compound; symmetry; case; theory; remark; result
c-Si; -; pair made of substitutional indium and a monovacancy, in the lowest-lying minimum on its diffusion path; PBEsol; the same calculation in r2SCAN missed its lab check; "P_min (q = 0), lowest principal value of the elastic dipole tensor Pij (P > 0 for expansion) -16.3 eV; second-largest principal component of the elastic dipole tensor for charge state 0 (positive if the defect expands the lattice) -6.5 eV; P1 in the 0 charge state (elastic dipole principal values ordered P1 ≥ P2 ≥ P3, positive for dilatation of the crystal) -1.6 eV"
3C-SiC; -; boron substitutional on silicon, energetically preferred configuration in each charge state; r2SCAN; not checked against measurements; "P_min (q = 0), lowest principal value of the elastic dipole tensor Pij (P > 0 for expansion) -8.0 eV; second-largest principal component of the elastic dipole tensor for charge state 0 (positive if the defect expands the lattice) -8.0 eV; P1 in the 0 charge state (elastic dipole principal values ordered P1 ≥ P2 ≥ P3, positive for dilatation of the crystal) -2.6 eV"
sapphire (Al2O3); -; bromine substitutional on oxygen, energetically preferred configuration in each charge state; HSE06; not checked against measurements; "algebraically smallest eigenvalue of Pij, the elastic dipole tensor, in the +1 charge state with EF at the valence-band edge (positive if the crystal expands) 16.3 eV; intermediate principal component of the defect elastic dipole in charge state +1, Fermi energy at the valence-band maximum, positive for a defect that expands the host 23.5 eV; largest eigenvalue of the defect force-dipole tensor at charge +1, with the Fermi level at the valence band edge (positive when the defect expands the lattice) 38.0 eV"
monoclinic HfO2; P21/c, No. 14; pair made of interstitial fluorine and interstitial hydrogen, energetically preferred configuration in each charge state; DD-r2SCAN; not checked against measurements; "P_min (q = 0), lowest principal value of the elastic dipole tensor Pij (P > 0 for expansion) 0.3 eV; second-largest principal component of the elastic dipole tensor for charge state 0 (positive if the defect expands the lattice) 7.6 eV; P1 in the 0 charge state (elastic dipole principal values ordered P1 ≥ P2 ≥ P3, positive for dilatation of the crystal) 10.6 eV"